At the rev-vdW-DF2 level, the reaction NH3* → NH2* + H* on Mo(110) precovered with 7.1 CO per nm² (1.12 nm² cell) (remark: this method missed its lab check on clean surfaces' barriers; the layer rearranges into a higher form than its reference, and a lower one may exist; any barrier to entering the layer is left out) shows a transition-state energy relative to the gas-phase reactant of -0.37 eV.